Computed values

r2SCAN with half a core hole predicts that an O atom (neighbours Zn at 2.01 Å (which has 5 O), In at 2.15 Å (5 O), In at 2.22 Å (6 O), In at 2.24 Å (5 O)) in amorphous In-Ga-Zn-O (In:Ga:Zn = 4:2:3) (defect-free, quenched sample 5, 1 eV broadening, energy scale calibrated to ZnO's measured peak) (remark: not checked against measurements; a learned potential made the glass) has a peak cross-section of the O K-edge absorption (1st of 3 peaks) of 1.19 Mb, a peak cross-section of the O K-edge absorption (2nd of 3 peaks) of 0.69 Mb and a peak cross-section of the O K-edge absorption (3rd of 3 peaks) of 0.65 Mb.

B3LYP-D4/C-PCM gives the first transition state for cleavage of the Si–Ge bond in the SiGe cluster model Si(GeH3)(OH)2-GeH3 by HF2⁻ in aqueous solution (2 further explicit waters, etchant at 1 mol/L, associative path; at this point: Si-F forms) a Si-Ge distance (bond to the leaving group) of 2.390 Å, a magnitude of the imaginary frequency of 92 cm-1, a Si-F distance (forming bond) of 2.284 Å and an angle between the forming bond and the bond to the leaving group of 78 degrees.

r2SCAN-D4/SMD//B3LYP-D4 with no outer waters predicts that the aqueous conversion of [Hf(C2O4)2(OH)2(H2O)]²⁻ (pentagonal bipyramidal, singlet, ligand bound by 4 carboxyl O) to [Hf(C2O4)2(OH)2(H2O)2]²⁻ (dodecahedral, singlet, ligand bound by 4 carboxyl O) (balanced by liquid water; ligand, in any protonation state: oxalate) (remark: not checked against measurements) has a standard Gibbs energy change at 25 °C of 23.6 kJ/mol.

r2SCAN on HSE06 geometries predicts that F on O's site next to Zr on Hf's site in monoclinic HfO2 in P21/c (charge 0, spin 1/2, on the O site with 3 Hf at a mean 2.08 Å, about C1 symmetry, nucleus: Zr with 6 O at 2.13 to 2.27 Å and 1 F at 2.22 Å, part of the defect and with the most spin) (remark: not checked against measurements; the sign means little, as η is near 1) has a quadrupole coupling eQVzz/h of ⁹¹Zr of -35.0 MHz.